DFT results

With transition-state theory on optB88-vdW//r2SCAN+rVV10 (no better than guessing on published processes), we obtain for the initial uptake of dichlorobis(cyclopentadienyl)hafnium after the inhibitor (dimethylamino)trimethylsilane (100 Pa; a layer with a one-molecule gap in each cell wherever it stays) on bare W(110) vs. amorphous Si3N4, NH2 and NH densities 4.3 and 4.3 nm⁻² (precursor gas at 10 Pa) (remark: r2SCAN+rVV10 missed its lab check on sticking probabilities; first steps on ideal surfaces, not a film's selectivity; one patch of a glass that a learned potential made; the limits are for a further step that takes 1 s or no time; the reference surface relaxed to a lower form; the slab has a lower form; this approach missed its lab check on selectivity; uptake on W(110) may be too high) a lower bound on log10 of the ratio of uptake rates, W(110) to Si3N4, at 250 °C of 3.8, a lower bound on log10 of the ratio of uptake rates, W(110) to Si3N4, at 350 °C of 1.0, an upper bound on log10 of the uptake-rate ratio, W(110) to Si3N4, at 250 °C of 5.6 and an upper bound on log10 of the uptake-rate ratio, W(110) to Si3N4, at 350 °C of 5.6.